Simulation summary

triclinic K2In2Si3GeO12 (P1) / r2SCAN+D3(BJ) (remark: doubtful: it includes the strain energy of another functional's geometry) / energy of mixing from KInGe2O6 and KInSi2O6 in the C2/c structure: 2.708 meV/atom